Task: estimate the r2SCAN meta-GGA result for the 121Sb Mössbauer spectrum of Ca2NiIrSb2 in Ibam.
Answer: isomer shift against InSb (Sb) 1.93 mm/s, quadrupole coupling (Sb) 3.33 mm/s, field gradient Vzz (Sb) -7.60 ×10²¹ V/m² and field gradient's asymmetry (Sb) 0.12

Q: What does r2SCAN meta-GGA give for the 121Sb Mössbauer effect in Ba2Rh5Sb4 in Fmmm?
A: The isomer shift against InSb (Sb) is 1.32 mm/s, the quadrupole coupling (Sb) is 6.67 mm/s, the field gradient Vzz (Sb) is -15.2 ×10²¹ V/m² and the field gradient's asymmetry (Sb) is 0.47.

Q: What does r2SCAN+rVV10 give for the 121Sb Mössbauer effect in NaMgSbTe3 in P2_1/m?
A: The isomer shift against InSb (Sb) is -6.57 mm/s, the quadrupole coupling (Sb) is 3.70 mm/s, the field gradient Vzz (Sb) is -8.44 ×10²¹ V/m² and the field gradient's asymmetry (Sb) is 0.08.

Q: What does r2SCAN meta-GGA give for the 121Sb Mössbauer spectrum of NiCrSbO6 in P42nm?
A: The isomer shift against InSb (Sb) is 7.74 mm/s, the quadrupole coupling (Sb) is 2.85 mm/s, the field gradient Vzz (Sb) is 6.49 ×10²¹ V/m² and the field gradient's asymmetry (Sb) is 0.98.